Computed values

* gas-phase reaction Al(CH3CH(CH3)O)(CH3)2 + cyclo[OSiH2OSiH2OSiH2] → Al(OSiH2OSiH2OSiH2CH3)(CH3CH(CH3)O)(CH3), second reactant: a molecular model of a siloxane ring of three Si; surface modeled: silica: transition-state theory with Eckart tunneling on ωB97M-V//ωB97X-D3(BJ) (remark: not checked against measurements) log₁₀[k∞(100 °C)/(cm³ molec⁻¹ s⁻¹)] -21.2, log₁₀[k∞(200 °C)/(cm³ molec⁻¹ s⁻¹)] -20.2, log₁₀[k∞(300 °C)/(cm³ molec⁻¹ s⁻¹)] -19.6, log₁₀[k∞(400 °C)/(cm³ molec⁻¹ s⁻¹)] -19.0
* the gas-phase reaction Hf(N(CH3)2)3Cp + Si(OH)(NH2)3 → Hf(OSi(NH2)3)(N(CH3)2)3 + CpH, second reactant: a molecular model of a silanol on nitride; surface modeled: silicon nitride: transition-state theory with Eckart tunneling on PW6B95-D3(BJ)//ωB97X-D3(BJ) (remark: not checked against measurements; another of the model's groups binds in the highest saddle, which may lie too low) log₁₀[k∞(100 °C)/(cm³ molec⁻¹ s⁻¹)] -20.1, log₁₀[k∞(200 °C)/(cm³ molec⁻¹ s⁻¹)] -19.6, log₁₀[k∞(300 °C)/(cm³ molec⁻¹ s⁻¹)] -19.2, log₁₀[k∞(400 °C)/(cm³ molec⁻¹ s⁻¹)] -18.9
* gas-phase reaction MoOCl4 + C6H5OH → MoO(OC6H5)Cl3 + HCl, second reactant: a molecular model of a phenolic hydroxyl; surface modeled: an oxidised carbon mask, or a resist: transition-state theory with Eckart tunneling on PW6B95-D3(BJ)//ωB97X-D3(BJ) (remark: not checked against measurements) log₁₀[k∞(100 °C)/(cm³ molec⁻¹ s⁻¹)] -17.3, log₁₀[k∞(200 °C)/(cm³ molec⁻¹ s⁻¹)] -17.0, log₁₀[k∞(300 °C)/(cm³ molec⁻¹ s⁻¹)] -16.7, log₁₀[k∞(400 °C)/(cm³ molec⁻¹ s⁻¹)] -16.5
* vapor-phase oxidative addition (OA) step PtCl₂(CO)₂ + HCl → PtHCl₃(CO)₂: transition-state theory with Eckart tunneling on ωB97M-V//ωB97X-D3(BJ) (remark: this method missed its lab check on rates; may be far slower at low pressure) log₁₀[k∞(100 °C)/(cm³ molec⁻¹ s⁻¹)] -41.3, log₁₀[k∞(200 °C)/(cm³ molec⁻¹ s⁻¹)] -35.4, log₁₀[k∞(300 °C)/(cm³ molec⁻¹ s⁻¹)] -31.5, log₁₀[k∞(400 °C)/(cm³ molec⁻¹ s⁻¹)] -28.7
* the gas-phase reaction Hf(CH3O)(MeCp)2(CH3) + cyclo[NHSiH2NHSiH2] → Hf(cyclo[NSiH2NHSiH2])(CH3O)(MeCp)(CH3) + MeCpH, second reactant: a molecular model of a silazane ring of two Si; surface modeled: silicon nitride; MeCpH: 1-methylcyclopentadiene: transition-state theory with Eckart tunneling on PBE0-D3(BJ)//ωB97X-D3(BJ) (remark: not checked against measurements; a structure keeps a stray imaginary mode) log₁₀[k∞(100 °C)/(cm³ molec⁻¹ s⁻¹)] -28.5, log₁₀[k∞(200 °C)/(cm³ molec⁻¹ s⁻¹)] -25.9, log₁₀[k∞(300 °C)/(cm³ molec⁻¹ s⁻¹)] -24.1, log₁₀[k∞(400 °C)/(cm³ molec⁻¹ s⁻¹)] -22.8
* bimolecular gas-phase abstraction step H + InF₃ → InF₂ + HF: transition-state theory with Eckart tunneling on PW6B95-D3(BJ)//ωB97X-D3(BJ) (remark: overstated, as the saddle lies below the reactants) log₁₀[k∞(100 °C)/(cm³ molec⁻¹ s⁻¹)] -9.8, log₁₀[k∞(200 °C)/(cm³ molec⁻¹ s⁻¹)] -9.9, log₁₀[k∞(300 °C)/(cm³ molec⁻¹ s⁻¹)] -9.9, log₁₀[k∞(400 °C)/(cm³ molec⁻¹ s⁻¹)] -9.9
* gas-phase protolysis Ru(C2H5)Cp(CO)2 + HI → Ru(C2H5)I(CO)2 + CpH: transition-state theory with Eckart tunneling on r2SCAN-D4//ωB97X-D3(BJ) (remark: the same calculation in ωB97M-V missed its lab check on rates) log₁₀[k∞(100 °C)/(cm³ molec⁻¹ s⁻¹)] -27.6, log₁₀[k∞(200 °C)/(cm³ molec⁻¹ s⁻¹)] -24.7, log₁₀[k∞(300 °C)/(cm³ molec⁻¹ s⁻¹)] -22.8, log₁₀[k∞(400 °C)/(cm³ molec⁻¹ s⁻¹)] -21.4
* gas-phase reaction HfCl4 + Si(OH)2(OSiH3)2 → Hf(OSi(OH)(OSiH3)2)Cl3 + HCl, second reactant: a molecular model of a geminal silanol; surface modeled: silica: transition-state theory with Eckart tunneling on PBE0-D3(BJ)//ωB97X-D3(BJ) (remark: not checked against measurements; another of the model's groups binds in the highest saddle, which may lie too low; overstated, as the saddle lies below the reactants) log₁₀[k∞(100 °C)/(cm³ molec⁻¹ s⁻¹)] -13.6, log₁₀[k∞(200 °C)/(cm³ molec⁻¹ s⁻¹)] -14.2, log₁₀[k∞(300 °C)/(cm³ molec⁻¹ s⁻¹)] -14.5, log₁₀[k∞(400 °C)/(cm³ molec⁻¹ s⁻¹)] -14.8